First-principles data

Within HISS, a (11-20) film of LaTaSi3 (thickness ≈ 9 Å, indices referred to the ordered cell) is found to have an E_vac − E_F of 4.39 eV. Within PET-OMat-S (machine-learned potential), Ni5Ge (space group C2/m) is found to have a K_0 of 189 GPa. Within DFT-PBEsol, a neutral vacant molybdenum site (Va_{Mo}) (site 1 of 4) in Mo4C3 (space group R3m) (28 atoms per supercell) is found to have an electronic density of states near the Fermi level (within about 0.4 eV) of 0.547 states/eV per atom. Within SCC-DFTB (tight binding), a neutral lattice vacancy (Va_{C}) (site 4 of 4) in M-carbon (C) (supercell size: 32 atoms, reference: pure elements) is found to have a defect formation enthalpy ΔH_f of 7.01 eV. A platinum-on-cobalt substitution (Pt_{Co}) in cubic Laves phase TiCo2 (substituted fraction x = 1/16) was studied in r²SCAN+rVV10, where its energy of substitution equals -0.66 eV. Within DFT-PBEsol, Ti4In3 (space group P63/m) is found to have an electronic density of states near the Fermi level (within about 0.4 eV) of 1.048 states/eV per atom, a shear modulus (VRH average) of 31.18 GPa, a Young's modulus E in the Hill approximation of 85.16 GPa, an elastic stiffness coefficient c11 of 159.9 GPa, an elastic stiffness coefficient c12 of 71.87 GPa and an elastic stiffness coefficient c13 of 78.80 GPa. Within optB88-vdW, the (100) Pd8As2P surface (space group C2/m) (6.7 Å thick film) is found to have an electronic density of states near the Fermi level (within about 0.2 eV) of 0.447 states/eV per atom. the (100) LaRhNiAl2 surface (space group P4/nmm) (4.3 Å thick film) was studied in DFT-PBEsol, where its E_vac − E_F equals 2.77 eV. A neutral uranium-on-aluminum antisite (U_{Al}) (12-fold site) in UCu4Al8 (space group I4/mmm) (supercell size: 26 atoms, reference: pure elements) was studied in DFT-PBEsol, where its defect formation enthalpy ΔH_f equals 2.01 eV. Pd substituting for Al (12-fold site) in Fe5Al8 (space group I-43m) (1 in 16) was studied in DFT-PBEsol (remark: doubtful), where its cell spin magnetic moment equals 15.3 μ_B. Within EV93, a neutral vacant cesium site (Va_{Cs}) (site 2 of 2) in Cs2Na3LiAs2 (space group Pm) (32 atoms per supercell) (remark: doubtful) is found to have a cell spin magnetic moment of 0.495 μ_B and a highest spin magnetic moment among all atomic sites of 0.062 μ_B. A neutral nickel-on-manganese antisite (Ni_{Mn}) in Mn2Fe5Ni3 (space group P2/m) (40 atoms per supercell) was studied in BEEF-vdW, where its electronic density of states near the Fermi level (within about 0.4 eV) equals 1.084 states/eV per atom, its electron spin polarization in an energy window around E_F equals -33.00 %, its cell spin magnetic moment equals 83.05 μ_B and its highest spin magnetic moment among all atomic sites equals 3.133 μ_B.